DFT results

According to r2SCAN+rVV10, GaMe3 adsorbed on Si0.5Ge0.5(100)-(2×1), with one H on each dimer atom (coverage 0.82 per nm², intact) (remark: one random arrangement of the alloy; at best metastable, as a reacted form is lower in r2SCAN+rVV10) has a shortest bond from adsorbate Ga to surface H of 2.05 Å and a largest change in Ga-C bond length on adsorption of 0.012 Å.